Calculated properties

MACE-MPA-0 (machine-learned potential) run on orthorhombic PbSrOSe2 (space group Pnma) finished: volume = 25.6 Å³ per atom
SevenNet-l3i5 (machine-learned potential) run on monoclinic GaSc4YN6 (space group P2/m) finished: volume = 11.8 Å³ per atom
r2SCAN+SOC run on tetragonal AlAg4Sc5 (space group P4/mmm) finished: volume = 19.8 Å³ per atom
PET-OMat-S (machine-learned potential) run on monoclinic GaInB4As6 (space group Cm), uniaxially strained by -2% along [001] finished: volume = 17.2 Å³ per atom
HISS+SOC run on monoclinic PtNi3Nb8 (space group C2/m) finished: volume = 15.6 Å³ per atom
DFT (r2SCAN) run on tetragonal Fe2Sc4O (space group I4/mmm) finished: volume = 17.7 Å³ per atom
DFT (PBEsol) run on rhombohedral LaAsO3 (space group R3m) finished: volume = 19.9 Å³ per atom
hybrid DFT (HSE06) run on SrZrTeO6 (space group P312), at 6 GPa finished: volume = 14.0 Å³ per atom
hybrid DFT (HSE06) run on tetragonal Cu2Cs3I (space group P4/mmm) finished: volume = 46.5 Å³ per atom
rev-vdW-DF2 run on Ge3S5Se (space group R3) finished: volume = 20.3 Å³ per atom
r2SCAN+rVV10 run on tetragonal Ga5InFe2Zr8 (space group I4/mmm) finished: volume = 18.2 Å³ per atom
r2SCAN+D3(BJ) run on C4H20Cl6Ir2O6 (space group P-1) finished: volume = 11.0 Å³ per atom
MACE-MPA-0 (machine-learned potential) run on trigonal TlSrO6I (space group P312) finished: volume = 16.2 Å³ per atom
DFT (PBEsol) run on hexagonal lithium zinc arsenide (LiZnAs) (space group P6_3mc) finished: volume = 16.3 Å³ per atom
DFT (PBEsol) run on tetragonal barium iron tantalate (Ba2FeTaO6) (space group P4/mmm) (remark: not the ground state) finished: volume = 13.1 Å³ per atom
PET-OMAD-S (machine-learned potential) run on Ba2GaO3Br (space group P4/nmm), at 9 GPa finished: volume = 16.4 Å³ per atom
DFT (PBEsol) run on triclinic InAl3Ti2N6 (space group P1) finished: volume = 11.7 Å³ per atom
hybrid DFT (HSE06) run on Ta3V4 (space group I4/mmm) finished: volume = 15.3 Å³ per atom
SevenNet-l3i5 (machine-learned potential) run on cubic Cu12W (space group Im-3) finished: volume = 12.6 Å³ per atom
DFT (PBEsol) run on monoclinic Cu5Ni2Al (space group C2/m), under 10 GPa finished: volume = 10.8 Å³ per atom
r2SCAN+D3(BJ) run on monoclinic ZrICl (space group C2/m) finished: volume = 27.0 Å³ per atom
PET-OMat-S (machine-learned potential) run on orthorhombic PtCo2IrSi4 (space group Pmmm) finished: volume = 12.5 Å³ per atom
DFT (PBEsol) run on orthorhombic Zn3AuSr4 (space group Pmm2), -1% isotropic strain within the (001) plane finished: volume = 29.4 Å³ per atom
DFT (PBEsol) run on RuPd3Ge4 (space group Pm) finished: volume = 15.4 Å³ per atom